CuLa₃ (space group Pnma, #62), K_La (15-fold site), 1 of 24 replaced
functional: WC
remark: doubtful: it includes the strain energy of another functional's geometry
substitution energy: 1.42 eV

bcc gold, Nb_Au, 1 of 32 replaced
functional: r2SCAN meta-GGA
substitution energy: 0.17 eV

ordered Cd₀.₂₅Hg₀.₇₅Te (space group R3m, #160), Li_Hg (site 2 of 3), 1 of 12 replaced
functional: r2SCAN+D3(BJ)
substitution energy: -1.02 eV

antiperovskite Ca3SnO (space group Pm-3m), Te substituting for Sn, 1 in 7
functional: PBEsol+D3(BJ)
remark: doubtful: it includes the strain energy of another functional's geometry
substitution energy: 0.22 eV

CuSiO3 (space group Pmma), C substituting for O (2-fold site), 1 in 24
functional: r2SCAN+D3(BJ)
remark: not the ground state
substitution energy: 7.42 eV

rutile-type ruthenium(IV) oxide, Mn_Ru, 1 of 8 replaced
functional: GGA-PBEsol
substitution energy: -1.75 eV

AlCa₂GeP (space group P1̄, #2), In_Al, 1 of 6 replaced
functional: r2SCAN+SOC
remark: doubtful: it includes the strain energy of another functional's geometry
substitution energy: 0.53 eV

AlGa₄AsSb₄ (space group R3m, #160), Pb_Al, 1 of 4 replaced
functional: BEEF-vdW
remark: doubtful: it includes the strain energy of another functional's geometry
substitution energy: 1.21 eV

tellurium trioxide (TeO₃) (space group P6₃22, #182), Ta_Te, 1 of 12 replaced
functional: DFT-LDA
remark: doubtful: it includes the strain energy of another functional's geometry
substitution energy: -5.36 eV

Al₂ZnW (space group I4/mmm, #139), Ga_Al, 1 of 18 replaced
functional: DFT-LDA
remark: doubtful: it includes the strain energy of another functional's geometry
substitution energy: 0.21 eV

Fe₁₃Ge₃ (space group Pm3̄m, #221), Os_Fe (site 2 of 4), 1 of 26 replaced
functional: SCAN+rVV10
remark: doubtful: it includes the strain energy of another functional's geometry
substitution energy: 0.69 eV

AlMnSi (space group P4/nmm, #129), Pb_Al, 1 of 8 replaced
functional: GGA-PBEsol
substitution energy: 1.89 eV

AlAu₂Zr₃ (space group Fd3̄m, #227), Sc_Zr, 1 of 12 replaced
functional: r2SCAN+D3(BJ)-ATM
substitution energy: -0.45 eV

niobium monosulfide (NbS) (space group P3̄m1, #164), Pd_Nb, 1 of 18 replaced
functional: rev-vdW-DF2
remark: doubtful: it includes the strain energy of another functional's geometry
substitution energy: 1.20 eV

PtCu3 (space group Pm-3m), Mo substituting for Pt, 1 in 8
functional: PET-OMat-S (machine-learned potential)
substitution energy: 2.29 eV

ZrPbK₂Te₄ (space group P2/m, #10), Lu_Zr, 1 of 4 replaced
functional: HSE06 hybrid DFT
remark: doubtful
substitution energy: -0.67 eV

D019 InTi₃, Si_In, 1 of 6 replaced
functional: r2SCAN+SOC
substitution energy: -1.05 eV

Ba₃GeO₅ (space group P4̄3m, #215), Ca_Ba, 1 of 12 replaced
functional: HSE06 hybrid DFT
remark: doubtful: it includes the strain energy of another functional's geometry
substitution energy: -0.02 eV

BaCa2Mg2In2 (space group R-3m), Pb substituting for In, 1 in 8
functional: r2SCAN meta-GGA
substitution energy: -0.55 eV

BiBa₃O (space group Pm3̄m, #221), In_Bi, 1 of 8 replaced
functional: GGA-PBEsol
remark: doubtful
substitution energy: 0.88 eV

SnZnCu₂O₄ (space group Pmm2, #25), Mg_Cu (site 1 of 2), 1 of 8 replaced
functional: r2SCAN+D3(BJ)-ATM
substitution energy: -4.19 eV

Sc₄As₂SeS (space group P2/m, #10), Cl_S, 1 of 4 replaced
functional: PET-OMat-S (machine-learned potential)
substitution energy: 0.92 eV

In₈N₃As₅ (space group I4̄m2, #119), Se_As (site 1 of 2), 1 of 10 replaced
functional: HSE06 hybrid DFT
substitution energy: -0.93 eV

Cu2ZnSiS2Te2 (space group C2), Se substituting for Te, 1 in 8
functional: r2SCAN meta-GGA
substitution energy: -0.54 eV

WYN₃ (space group Pm, #6), P_N (site 2 of 3), 1 of 21 replaced
functional: GGA-PBEsol
substitution energy: 1.91 eV

La4SnSe3 (space group I4/mmm), In substituting for Sn, 1 in 4
functional: r2SCAN meta-GGA
substitution energy: 0.83 eV

PdCoLa₂C (space group P4/mmm, #123), Ag_Pd, 1 of 6 replaced
functional: r2SCAN+rVV10
substitution energy: 0.84 eV

Ni₃Ba (space group P6₃/mmc, #194), Y_Ba, 1 of 8 replaced
functional: r2SCAN meta-GGA
substitution energy: -0.36 eV

2H-CuAlO2 (space group P63/mmc), Sc substituting for Cu, 1 in 8
functional: r2SCAN meta-GGA
substitution energy: -0.92 eV

In₂V₃TiC₂ (space group P3m1, #156), Zr_Ti, 1 of 4 replaced
functional: GGA-PBEsol
substitution energy: 0.45 eV

InPdCa₂ (space group P4/mmm, #123), Hg_In, 1 of 8 replaced
functional: vdW-DF-cx
remark: doubtful: it includes the strain energy of another functional's geometry
substitution energy: -0.59 eV

TiZr₂HfSi₈ (space group Amm2, #38), W_Zr, 1 of 8 replaced
functional: r2SCAN+SOC
remark: doubtful: it includes the strain energy of another functional's geometry
substitution energy: 2.85 eV